Simulation summary

harmonic transition-state theory on r2SCAN+rVV10//rev-vdW-DF2 gives the reaction CH2CCC* → CHCCC* + H* on Ru(0001) (remark: the same calculation in rev-vdW-DF2 missed its lab check on barriers) a log10 of the forward rate coefficient in s⁻¹ at 200 °C of 8.4, a log10 of the forward rate coefficient in s⁻¹ at 300 °C of 9.3, a log10 of the forward rate coefficient in s⁻¹ at 400 °C of 9.9 and a log10 kb (s⁻¹ per site, unit coverages) at 300 °C of 6.2.
one-shot HSE06 on r2SCAN+rVV10 orbitals and geometries predicts that a freestanding (101)-oriented tetragonal ZrO₂ (P42/nmc) thin film with a thickness of 5 cation layers (reference cell for hkl: 3.6 × 3.6 × 5.2 Å, adsorbate loading per face: 5 H₂O per 45 Å²) (remark: not checked against measurements; some molecules are loosely bound and turn easily; sensitive to the arrangement of H) has an ionization energy shift with respect to the bare film (referenced to the bulk band edge, average of both faces) of -1.60 eV.
r2SCAN-D4//ωB97X-D3(BJ) gives the ligand-exchange pathway from Pt(CH₃)₂(CO)₂ + AlCl₃ to Pt(CH₃)Cl(CO)₂ + Al(CH₃)Cl₂ in the gas phase (remark: not checked against measurements) a ΔrH(298 K) of 37.4 kJ/mol.
scalar-relativistic r2SCAN predicts that the Ar–Mo pair (neutral atoms, isolated) (lowest electronic state identified) has a HOMO energy at 0.6 Å of -4.73 eV, a HOMO energy at 0.7 Å of -4.78 eV, a HOMO energy at 0.8 Å of -4.50 eV, a HOMO energy at 0.9 Å of -4.86 eV, a HOMO energy at 1 Å of -4.48 eV and a HOMO energy at 1.1 Å of -4.67 eV.
RPBE//rev-vdW-DF2 predicts that an adlayer of MeCp on Hf/N-terminated HfN(100) (A = 1.03 nm²) (remark: not checked against measurements; a forced packing, past saturation; the program warned about an electronic state) has an E_form per adsorbate (mean, 4.9 nm⁻², reference states CH₄(g), H₂(g)) of 7.90 eV.
HSE06 on r2SCAN geometries gives 4H-SiC:P (P63mc, [P] = 1.0×10²¹ cm⁻³, 2.08% of Si sites) (ordered neutral k-site dopants, 4 C neighbors, undoped-host lattice (r2SCAN), site sym. 3m, w/o SOC) (remark: this method missed its lab check; another form is close in energy, and other methods may prefer it) a Fermi level position with respect to the valence band edge (EF − Ev) of 3.435 eV, an electron effective mass from the plasma frequency of 0.429 m₀ and an intraband plasma frequency of 1.80 eV.
transition-state theory on r2SCAN+rVV10 predicts that bis(ethylcyclopentadienyl)ruthenium adsorbed on a full inhibitor layer of butylphosphonic acid (bound by BuPO3H2 → PC4H10O3* + ½ H2; 5.9 per nm²), less one molecule per cell, on clean Mo(110) (supercell area of 1.54 nm²) (remark: not checked against measurements; the reference layer relaxed to a lower form; with estimated vibrations) has an Arrhenius desorption activation energy of the intact molecule at 250 °C of 0.55 eV, a log10 of the prefactor of molecular desorption in s⁻¹ at 250 °C of 18.2, a log10[k_des,mol (s⁻¹)] at 150 °C of 11.7 and a log10[k_des,mol (s⁻¹)] at 250 °C of 13.0.
r2SCAN+rVV10 predicts that polar orthorhombic (Pca21) ZrO2 with Ge on 3.12% of the cation sites and uncompensated vacancies on 3.12% of the O sites (stress-free, one quasi-random Zr31GeO62 cell) has a Ge effective coordination number of 1.8, a mean bond distance of Ge to its bonded neighbours of 2.018 Å, a Zr effective coordination number of 6.5, a mean bond distance of Zr to its bonded neighbours of 2.139 Å, an O effective coordination number of 3.3 and a mean bond distance of O to its bonded neighbours of 2.137 Å.
RPBE on r2SCAN geometries predicts that the recoil ejection of OH from the surface of aminated monoclinic HfO2(001), with 3.8 bridging NH2 and 3.8 bridging OH per nm² (kick along the outward normal to the group OH as a whole, which has 2 O-Hf bonds to the surface and whose O lies 1.69 Å below the highest atom, 1.06 nm² cell at 0 K) (remark: not checked against measurements) has an energy to remove a neutral OH fragment to infinity without any relaxation of 5.87 eV.
DFT-r2SCAN predicts that an O atom (bonded to 1 In and 3 Zn; 2.57 Å from the defect) at an O vacancy (charge 0; the missing O was bonded to 2 In and 2 Zn; nearest metals In at 1.4 Å, Zn at 2.2 Å, Zn at 2.6 Å, Zn at 2.6 Å and In at 2.7 Å) in amorphous multicomponent oxide with In, Ga and Zn cations in a mole ratio of 5:1:6 (remark: not checked against measurements; a learned potential made the glass; with the core hole its sign may differ) has an initial-state O 1s binding energy relative to the average for oxygen in the defect-free film of 0.01 eV and an O 1s binding energy shift without final-state effects, relative to the same atom in the absence of the defect of -0.12 eV.
ωB97M-V//ωB97X-D3(BJ) predicts that gaseous TiCpMe (name: (cyclopentadienyl)(methyl)titanium) (remark: not checked against measurements; a ground state's spin is unsure; more diffuse functions might bind the anion more) has an adiabatic EA of 0.14 eV and a vertical electron detachment energy of the anion of 0.12 eV.
transition-state theory on optB88-vdW//r2SCAN+rVV10 gives tetrakis(ethylmethylamido)hafnium adsorbed on a full inhibitor layer of pyridine (bound by pyridine → C5H4N* + ½ H2; 4.7 per nm²), less one molecule per cell, on clean W(110) (1.48 nm² supercell, gas pressure 10 Pa) (remark: not checked against measurements; with estimated vibrations) a log10(equilibrium coverage) of the molecularly adsorbed species at 250 °C, as a fraction of sites and with reactions neglected of -6.4.